Compound & Case & Functional & Remark & ΔE_coads, both molecules before reaction, negative means bound [eV] & net reaction energy including product desorption, from separated reactants to separated products [eV] & Reaction energy from separated reactants to separated products, best site found [eV] & Reaction energy to the adsorbed product state, referenced to the separated reactants, before desorption [eV] & Total desorption energy of the two gaseous products [eV] \\
\hline
α-cristobalite SiO2(101) with 4.9 single silanols per nm² & reaction O-V(NMe2)3* + H2O + H2O → O-V(NMe2)2(OH)* + HNMe2 + H2O (co-reactant's ligand exchange; following O-H* + V(NMe2)4 → O-V(NMe2)3* + HNMe2; the grafted V is bonded to one O of the surface), 1.63 nm² cell & ωB97M-V//r2SCAN+rVV10 & not checked against measurements; the reference surface isn't in its lowest form; the reference surface relaxed to a lower form & -0.53 & -0.11 & -0.39 & -1.14 & 1.03 \\